First-principles data

Formula	Space group	Functional	Remark	Result
Ga4AsP2Sb	I-4	BEEF-vdW	-	mean electron effective mass 0.04 m_e
Mg4Mn4Si3Ge	I4mm	rev-vdW-DF2	not the ground state	density of states within about 0.4 eV of the Fermi level 0.578 states/eV per atom; spin polarisation near the Fermi level -12.42 %; largest spin moment on one atom 1.968 μB
Mo6AlSi	Pm-3	HSE	-	formation energy -0.3 eV/atom
InAgSn8	C222	HSE	-	volume 27 Å³/atom
ordered Hf0.25Zr0.75Cl2	R3m	BEEF-vdW	-	formation energy -1.7 eV/atom
Cs3RbNi2O4	Amm2	PET-OMat-S (machine-learned potential)	-	transverse speed of sound in a polycrystal 1.458 km/s; elastic Debye temperature 163.6 K
CdZn3W4O16	P2	GGA-PBEsol	doubtful: two programs disagree under PBEsol	mean electron effective mass 1.51 m_e
Li3Ga3SSe5	Cm	r2SCAN+D3(BJ)	-	density 4.120 g/cm³; mean distance to the nearest neighbour 2.406 Å; lattice constant a 14.11 Å; lattice constant b 3.719 Å; lattice constant c 11.89 Å; β of the conventional cell 121.9 °